{"compound": "the reaction Cu(hfac)(cod)* → Cu(CF3C(O)CC(CF3)O)(cod)* + H* on Al-terminated θ-CuAl2(001) precovered with 3.8 CH3 per nm²", "system": "1.83 nm² cell, cod: 1,5-cyclooctadiene, hfac: hexafluoroacetylacetonate", "method": "r2SCAN+rVV10//rev-vdW-DF2", "remark": "the same calculation in rev-vdW-DF2 missed its lab check on clean surfaces' barriers; the surface itself rearranges; the search may have missed a lower arrangement of the layer", "apparent activation energy relative to the gas-phase reactant [eV]": -1.12}
{"compound": "reaction Ru(CH2CHCHCH2)(PhEt)* → Ru(PhEt)* + CH2CHCHCH2* on Ru(0001) precovered with 7.5 O per nm²", "system": "1.59 nm² cell, PhEt: ethylbenzene", "method": "optB88-vdW//rev-vdW-DF2", "remark": "the same calculation in rev-vdW-DF2 missed its lab check on clean surfaces' barriers; the barrier may be far too high, as the path may not begin at the reactant's lowest pose; DFT didn't follow the whole path; the saddle is mainly another motion than the bond's breaking", "apparent activation energy relative to the gas-phase reactant [eV]": -0.34, "transition-state destabilization relative to the clean surface, both energies referenced to the gas (positive = less stable) [eV]": 2.32}
{"compound": "the reaction AlCl3* → AlCl2* + Cl* on Al/Ni-terminated NiAl(110) precovered with 22.4 Ni per nm²", "system": "0.94 nm² cell", "method": "r2SCAN+rVV10//rev-vdW-DF2", "remark": "the same calculation in rev-vdW-DF2 missed its lab check on clean surfaces' barriers; may include the slab's own magnetism", "apparent activation energy relative to the gas-phase reactant [eV]": -2.91, "transition-state destabilization relative to the clean surface, both energies referenced to the gas (positive = less stable) [eV]": -1.39}
{"compound": "the reaction Si2H6* → SiH3SiH2* + H* on Ni/Si-terminated NiSi(111) precovered with 6.9 Cl per nm²", "system": "1.16 nm² cell", "method": "RPBE//rev-vdW-DF2", "remark": "the surface itself rearranges; any barrier to entering the layer is left out", "apparent activation energy relative to the gas-phase reactant [eV]": 0.88}
{"compound": "the reaction CH3CH(CH3)OH* → CH3CH(CH2)OH* + H* on Mo(110) precovered with 10.7 F per nm²", "system": "1.12 nm² cell", "method": "optB88-vdW//rev-vdW-DF2", "remark": "the same calculation in rev-vdW-DF2 missed its lab check on clean surfaces' barriers; the layer has a lower arrangement that the search missed; the layer rearranges into a higher form than its reference, and a lower one may exist; any barrier to entering the layer is left out", "apparent activation energy relative to the gas-phase reactant [eV]": -0.25}
{"compound": "reaction Si3H8* → SiH3SiH2* + SiH3* on Si-terminated C54-TiSi2(111) precovered with 3.7 N(CH3)2 per nm²", "system": "1.36 nm² cell", "method": "RPBE//rev-vdW-DF2", "remark": "the layer rearranges into a higher form than its reference, and a lower one may exist; a lower path, on which other bonds change too, may exist; any barrier to entering the layer is left out", "apparent activation energy relative to the gas-phase reactant [eV]": 2.49}
{"compound": "the reaction SiH2Cl2* → SiH2Cl* + Cl* on Co/Si-terminated CoSi(100) precovered with 3.4 CH2CHCH2 per nm²", "system": "1.17 nm² cell", "method": "optB88-vdW//rev-vdW-DF2", "remark": "the same calculation in rev-vdW-DF2 missed its lab check on clean surfaces' barriers; the saddle has no imaginary mode on a rigid slab; the layer rearranges into a higher form than its reference, and a lower one may exist", "apparent activation energy relative to the gas-phase reactant [eV]": -0.62, "transition-state destabilization relative to the clean surface, both energies referenced to the gas (positive = less stable) [eV]": 0.58}
{"compound": "reaction IrCp(CO)2* → Ir(cyclo[CCHCHCHCH])(CO)2* + H* on Ir(211) precovered with 7.7 O per nm²", "system": "1.82 nm² cell", "method": "rev-vdW-DF2", "remark": "this method missed its lab check on clean surfaces' barriers; further bonds break past the saddle", "apparent activation energy relative to the gas-phase reactant [eV]": -1.48, "transition-state destabilization relative to the clean surface, both energies referenced to the gas (positive = less stable) [eV]": 2.70}